First-principles data

Calculations on Ba2AgZn4In3 (P-4m2) with r2SCAN yield a 11 component of the elastic stiffness tensor in Voigt notation of 83.7 GPa, a 12 component of the elastic stiffness tensor in Voigt notation of 16.9 GPa, a 13 component of the elastic stiffness tensor in Voigt notation of 38.4 GPa, a 33 component of the elastic stiffness tensor in Voigt notation of 67.3 GPa, a 44 component of the elastic stiffness tensor in Voigt notation of 20.1 GPa and a 66 component of the elastic stiffness tensor in Voigt notation of 16.0 GPa.
With r2SCAN, we obtain for InMgY$_6$ (P4/mmm) a 11 component of the elastic stiffness tensor in Voigt notation of 66.6 GPa, a 12 component of the elastic stiffness tensor in Voigt notation of 33.8 GPa, a 13 component of the elastic stiffness tensor in Voigt notation of 29.5 GPa, a 33 component of the elastic stiffness tensor in Voigt notation of 69.8 GPa, a 44 component of the elastic stiffness tensor in Voigt notation of 30.0 GPa and a 66 component of the elastic stiffness tensor in Voigt notation of 32.3 GPa.
Calculations on IrSi$_3$V$_{12}$ (Pmmm) with r2SCAN yield a 11 component of the elastic stiffness tensor in Voigt notation of 355 GPa, a 12 component of the elastic stiffness tensor in Voigt notation of 144 GPa, a 13 component of the elastic stiffness tensor in Voigt notation of 153 GPa, a 22 component of the elastic stiffness tensor in Voigt notation of 378 GPa, a 23 component of the elastic stiffness tensor in Voigt notation of 133 GPa and a 33 component of the elastic stiffness tensor in Voigt notation of 373 GPa.
With r2SCAN, we obtain for MnNiZn$_6$ (P4/mmm) a 11 component of the elastic stiffness tensor in Voigt notation of 193 GPa, a 12 component of the elastic stiffness tensor in Voigt notation of 46.3 GPa, a 13 component of the elastic stiffness tensor in Voigt notation of 95.7 GPa, a 33 component of the elastic stiffness tensor in Voigt notation of 154 GPa, a 44 component of the elastic stiffness tensor in Voigt notation of 76.1 GPa and a 66 component of the elastic stiffness tensor in Voigt notation of 32.4 GPa.
With r2SCAN+rVV10, we obtain for C$_{10}$H$_{16}$Cl$_4$Se (C2/c) a 44 component of the elastic stiffness tensor in Voigt notation of 7.2 GPa, a 55 component of the elastic stiffness tensor in Voigt notation of 7.7 GPa, a 66 component of the elastic stiffness tensor in Voigt notation of 6.3 GPa, a 15 component of the elastic stiffness tensor in Voigt notation of -3.1 GPa, a 25 component of the elastic stiffness tensor in Voigt notation of -0.6 GPa and a 35 component of the elastic stiffness tensor in Voigt notation of 1.2 GPa.
Calculations on dicalcium diarsenate (P-1) with r2SCAN yield a 11 component of the elastic stiffness tensor in Voigt notation of 187 GPa, a 12 component of the elastic stiffness tensor in Voigt notation of 56.3 GPa, a 13 component of the elastic stiffness tensor in Voigt notation of 68.0 GPa, a 22 component of the elastic stiffness tensor in Voigt notation of 194 GPa, a 23 component of the elastic stiffness tensor in Voigt notation of 41.3 GPa and a 33 component of the elastic stiffness tensor in Voigt notation of 144 GPa.
With r2SCAN, we obtain for Mg$_3$N$_6$Ti$_2$V (P-1) a 24 component of the elastic stiffness tensor in Voigt notation of -2.9 GPa, a 25 component of the elastic stiffness tensor in Voigt notation of 2.1 GPa, a 26 component of the elastic stiffness tensor in Voigt notation of -2.0 GPa, a 34 component of the elastic stiffness tensor in Voigt notation of 8.5 GPa, a 35 component of the elastic stiffness tensor in Voigt notation of 10.2 GPa and a 36 component of the elastic stiffness tensor in Voigt notation of 9.0 GPa.
Calculations on ordered Sr$_{0.4}$Ca$_{0.6}$GaSi (P-6m2) with r2SCAN yield a 11 component of the elastic stiffness tensor in Voigt notation of 148 GPa, a 12 component of the elastic stiffness tensor in Voigt notation of 47.8 GPa, a 13 component of the elastic stiffness tensor in Voigt notation of 25.9 GPa, a 33 component of the elastic stiffness tensor in Voigt notation of 75.8 GPa and a 44 component of the elastic stiffness tensor in Voigt notation of 42.4 GPa.